Q: What does EAM (force field) give for Co₄Pd₅ (No. 139) (remark: without LO-TO splitting)?
A: The top optical phonon is 224 cm-1.

Task: estimate the r²SCAN result for InAl₂NP₂ (No. 156).
Answer: energy of formation -0.58 eV/atom

Q: What does HSE06 give for InAl₃PSb₃ (No. 25)?
A: The longitudinal speed of sound in a polycrystal is 4.850 km/s, the transverse speed of sound in a polycrystal is 2.732 km/s and the elastic Debye temperature is 297.6 K.

Task: estimate the optB86b-vdW result for Mg₂Pd (No. 139) (remark: without LO-TO splitting).
Answer: top optical phonon 307 cm-1

Task: estimate the HSE06 result for Sn₂PbSi₅ (No. 8).
Answer: hole mass (harmonic mean over directions) 0.111 m_e and energy of mixing from Sn3Si5 and Pb3Si5 in the Cm structure 3.316 meV/atom

Q: What does r²SCAN-L give for CaLuNO (No. 51)?
A: The hole mass (harmonic mean over directions) is 0.534 m_e.

Q: What does OFR2 give for Ni6BSi2 (P-62m)?
A: The energy of formation is -0.48 eV/atom.

Q: What does HSE06 give for In2Ga5N6Sb (R3m)?
A: The energy of formation is -0.17 eV/atom.